Computed values

r²SCAN with the coupling to phonons predicts that CuCd4Se5 (space group I-4) has a r2SCAN Sommerfeld coefficient of 15.29 mJ/(mol K²).